DFT results

- α-cristobalite SiO2(101) with 4.9 single silanols per nm², O atom (in C3H9O3Si; bonded to H and O; accepting an H bond from O, donating an H bond to O) of the adsorbed product of the step O-SiMe3* + O3 → O-SiMe2(CH2-OOOH)* (earlier: SiMe3(NMe2) binds at O-H and loses NMe2 as HNMe2), coverage 0.61 per nm²: r²SCAN ΔSCF on r²SCAN+rVV10 geometries (remark: not checked against measurements; the product may have lower forms) O 1s BE shift due to initial-state effects (reference: O attached to one O in an isolated O$_3$ molecule) -0.66 eV